{"formula": "ZrTi2Ni2Pd2As4", "sg": "Pm, #6", "xc": "r2SCAN meta-GGA", "states at the Fermi level [per eV per atom]": 0.18}
{"formula": "Ca3Pd4Ga7", "sg": "C2/m, #12", "xc": "r2SCAN meta-GGA", "states at the Fermi level [per eV per atom]": 0.34}
{"formula": "Mn3Nb(PO4)6", "sg": "R3, #146", "xc": "r2SCAN+U", "states at the Fermi level [per eV per atom]": 0.36}
{"formula": "Sr2Pd3CuSi4", "sg": "P-4m2", "xc": "r2SCAN meta-GGA", "states at the Fermi level [per eV per atom]": 0.42}
{"formula": "Ca3ScPt4", "sg": "P4/mmm, #123", "xc": "r2SCAN meta-GGA", "states at the Fermi level [per eV per atom]": 0.38}
{"formula": "V4Co2Ir3", "sg": "C2/m, #12", "xc": "r2SCAN meta-GGA", "states at the Fermi level [per eV per atom]": 0.81}
{"formula": "Pd8Al2Se", "sg": "P4/mmm, #123", "xc": "r2SCAN meta-GGA", "states at the Fermi level [per eV per atom]": 0.27}
{"formula": "antiperovskite Mn3AgN", "sg": "Pm-3m, #221", "xc": "r2SCAN meta-GGA", "states at the Fermi level [per eV per atom]": 0.25}
{"formula": "TiTa2", "sg": "P4_2/mnm, #136", "xc": "r2SCAN meta-GGA", "states at the Fermi level [per eV per atom]": 1.06}
{"formula": "Y3Mg3Pd2Al", "sg": "P-62m", "xc": "r2SCAN meta-GGA", "states at the Fermi level [per eV per atom]": 0.79}
{"formula": "MgIn4Sn", "sg": "C2/c", "xc": "r2SCAN meta-GGA", "states at the Fermi level [per eV per atom]": 0.42}
{"formula": "Ir2CuB", "sg": "Cmcm", "xc": "r2SCAN meta-GGA", "states at the Fermi level [per eV per atom]": 0.61}